First-principles data

* orthorhombic Fe3 Pd3 Pt2 [Pmmm, no. 47]: r²SCAN G 76.5 GPa, Young's modulus E 203 GPa, Poisson's ratio ν 0.33, density 12.9 g cm⁻³, bulk modulus B 200 GPa, universal elastic anisotropy index 0.91
* orthorhombic Ba4 Ir2 O10 Rh1 [Cmc2_1, no. 36]: r²SCAN G 47.5 GPa, Young's modulus E 124 GPa, Poisson's ratio ν 0.30, density 7.85 g cm⁻³, bulk modulus B 105 GPa, universal elastic anisotropy index 0.11
* orthorhombic F8 Mg1 Sr1 Zn2 [Cmmm, no. 65]: r²SCAN G 31.7 GPa, Young's modulus E 85.1 GPa, Poisson's ratio ν 0.34, density 4.19 g cm⁻³, bulk modulus B 89.6 GPa, universal elastic anisotropy index 3.5
* C8H13NO5S [Cmc21]: r2SCAN+rVV10 G 5.5 GPa, Young's modulus E 14.4 GPa, Poisson's ratio ν 0.32, density 1.57 g cm⁻³, bulk modulus B 13.4 GPa, universal elastic anisotropy index 9.4
* cotunnite-type CaF2: r²SCAN G 36.2 GPa, Young's modulus E 95.2 GPa, Poisson's ratio ν 0.31, density 3.52 g cm⁻³, bulk modulus B 84.8 GPa, universal elastic anisotropy index 0.97; vs measured: bulk modulus = 74 GPa (α-PbCl2 type, high-pressure phase, extrapolated to zero pressure); CaF2 (CaF2 type, Fm-3m): density = 3.18 g/cm³; CaF2 (Fm-3m): Young's modulus = 96.5 GPa (single crystal); CaF2 (fluorite, Fm-3m): shear modulus = 42.64 GPa (single crystal, 293 K, Hill average from single-crystal constants, ultrasonic pulse), Poisson's ratio = 0.28
* Hf2RhCu3 [P4mm]: r²SCAN G 51.6 GPa, Young's modulus E 140 GPa, Poisson's ratio ν 0.35, density 11.8 g cm⁻³, bulk modulus B 160 GPa, universal elastic anisotropy index 3.9
* cubic Ca1 Hg1 Na1 Sb1 [F-43m, no. 216]: r2SCAN+rVV10 G 24.5 GPa, Young's modulus E 59.9 GPa, Poisson's ratio ν 0.22, density 6.04 g cm⁻³, bulk modulus B 36.1 GPa, universal elastic anisotropy index 0.11
* weberite-type Gd3TaO7 [C222_1, no. 20]: r²SCAN G 82.2 GPa, Young's modulus E 207 GPa, Poisson's ratio ν 0.26, density 8.37 g cm⁻³, bulk modulus B 137 GPa, universal elastic anisotropy index 0.38
* Ca4GaSnN2 [Amm2]: r²SCAN G 37.2 GPa, Young's modulus E 90.7 GPa, Poisson's ratio ν 0.22, density 3.74 g cm⁻³, bulk modulus B 52.8 GPa, universal elastic anisotropy index 0.31
* orthorhombic Rh5 Zr1 [Cmmm, no. 65]: r²SCAN G 120 GPa, Young's modulus E 309 GPa, Poisson's ratio ν 0.29, density 11.4 g cm⁻³, bulk modulus B 241 GPa, universal elastic anisotropy index 0.37
* BaNi [P63/mmc]: r2SCAN+rVV10 G 6.2 GPa, Young's modulus E 17.1 GPa, Poisson's ratio ν 0.37, density 5.10 g cm⁻³, bulk modulus B 20.0 GPa, universal elastic anisotropy index 23
* tetragonal Au1 Pd1 Zr1 [I4mm, no. 107]: r²SCAN G 61.4 GPa, Young's modulus E 164 GPa, Poisson's ratio ν 0.34, density 12.2 g cm⁻³, bulk modulus B 165 GPa, universal elastic anisotropy index 1.3